Simulation summary

With PET-MAD-S 1.6 (machine-learned potential), we obtain for tetragonal Ba5AgZn4 (P4/mmm) a formation energy of -0.21 eV per atom. With DFT-r2SCAN, we obtain for monoclinic Nb2Pt7 (C2/m) a formation energy of -0.38 eV per atom. Calculations on rhombohedral Sc4PtAg2Ga (R-3m) with PET-OMat-S (machine-learned potential) yield a formation energy of -0.64 eV per atom. Calculations on trigonal TiSi2C3 (P3m1) with rev-vdW-DF2 yield a formation energy of 0.37 eV per atom. With SCAN, we obtain for rhombohedral CaInCl3 (R3m) (remark: doubtful: it includes the strain energy of another functional's geometry) a formation energy of -2.03 eV per atom. Measurements on Ag2O (cubic, Pn-3m) find a formation enthalpy of -31 kJ/mol, or -0.107 eV/atom (298 K). With N12, we obtain for orthorhombic disilver oxide (Imma) (remark: doubtful: it includes the strain energy of another functional's geometry) a formation energy of 0.06 eV per atom. With DFT-PBEsol, we obtain for LaNiAs2 (P4/nmm) a formation energy of -0.93 eV per atom. With DFT-r2SCAN, we obtain for orthorhombic Mg2Zn5O7 (Imm2) (Imm2 order with 48% unlike pairs) a formation energy of -2.01 eV per atom. Calculations on trigonal Mo2VSe4Te2 (P3m1) with r²SCAN+D3(BJ) (remark: doubtful: it includes the strain energy of another functional's geometry) yield a formation energy of -0.58 eV per atom. Calculations on tetragonal Ba5LiZn4 (P4/mmm) with GAM yield a formation energy of 0.00 eV per atom. With PET-MAD-S 1.6 (machine-learned potential), we obtain for trigonal ordered Mg0.5Cd0.5S (P3m1) a formation energy of -1.26 eV per atom. Calculations on orthorhombic La2CoIr3B4C2 (C222) with DFT-r2SCAN yield a formation energy of -0.59 eV per atom.